* 4-atom Ti cluster on CH3-terminated Si(111), with one CH3 per top-layer Si atom, best structure from the search, no reaction with the substrate: HSE06+D3(BJ)//r2SCAN+rVV10 (remark: the same calculation in r2SCAN+rVV10 missed its lab check; includes a change of depth between the clusters; a much lower form may have been missed; rests on an intact structure that is metastable against reacting with the surface; the program warned about an electronic state; the flat form may be barely stable, or a saddle) energy required to break up into separate 2- and 2-atom clusters on the surface 0.20 eV